Calculated properties

| Formula | System | Theory | Remark | Result |
|---|---|---|---|---|
| clean Ru(0001) surface | surface Ru atom (bonded to 9 Ru, and to S of the adsorbate; level with the adsorbate-free surface's top heavy atom; one of 2 alike) beside intact adsorbed PhSH, coverage 0.99 per nm² | PBEsol ΔSCF on r2SCAN+rVV10 geometries | its lab check passed, but had no case like this; at best metastable, as a reacted form is lower | Ru 3d5/2 BE (vs. EF, one-point calibration to experiment) 279.78 eV; ΔEB(Ru 3d5/2) relative to the substrate line -0.21 eV |
| bare RuAl(110) | surface Ru atom (bonded to H, 6 Al and 4 Ru, and to 2 C of the adsorbate; 0.2 Å above the adsorbate-free surface's top heavy atom; one of 2 alike) beside reacted GaEt3 (split into C2H5Ga (on Al and Ru) and 2 × C2H5 (on Ru)), coverage 1.00 per nm² | r2SCAN ΔSCF on r2SCAN+rVV10 geometries | its lab check passed, but had no case like this; its calibration, in a metal, may not carry over; other products may be lower | Ru 3d5/2 BE (vs. EF, one-point calibration to experiment) 279.15 eV |